Task: estimate the r2SCAN on HSE06 geometries result for chromium incorporated on the silicon sublattice in α-quartz silicon(IV) oxide (space group P3221, trigonal) (charge -2, spin 2, about C2 symmetry, nucleus: O with 1 Si at 1.56 Å and 1 Cr at 1.98 Å, 1.98 Å from the atom with the most spin, mean of 2 alike) (remark: in a test radical the isotropic part was over 25% off the all-electron value).
Answer: ¹⁷O isotropic hyperfine coupling constant 0.59 MHz and ¹⁷O anisotropic HFCC A_aniso (A∥ = A_iso + 2A_aniso) 1.03 MHz

Q: What does DD-PBE0 on HSE06 geometries give for arsenic incorporated on the hafnium sublattice in monoclinic hafnium dioxide (space group P21/c, monoclinic) (charge -2, spin 1/2, about C1 symmetry, nucleus: O with 3 Hf at 2.04 to 2.14 Å, 2.86 Å from the atom with the most spin) (remark: this charge is never the stable one)?
A: The ¹⁷O isotropic hyperfine coupling constant is -13.5 MHz, the ¹⁷O anisotropic HFCC A_aniso (A∥ = A_iso + 2A_aniso) is -1.42 MHz, the nuclear quadrupole coupling constant of ¹⁷O is 0.88 MHz and the spin-up minus spin-down electron count in the atom's Voronoi cell is 0.016 electrons.